LaPdZn (No. 62), -1% uniaxial strain along [001] / DFT-PBEsol / N(E) within ~0.4 eV of EF: 0.659 states/eV per atom / energy relative to the unstrained structure: 0.383 meV/atom / stress along the uniaxial loading direction (positive for tension): -0.373 GPa
LuHgPb (No. 194) / hybrid DFT (HSE06) / computed VBM–CBM gap: 0.00 eV